At the RPBE level, palladium diarsenide (space group Pa$\bar{3}$) (compare: elements) shows a bandgap computed using the RPBE functional of 0.00 eV.
According to RPBE, Zn$_2$Si$_2$BN$_5$ (space group P2$_1$) (compare: mixture) has a bandgap computed using the RPBE functional of 3.11 eV.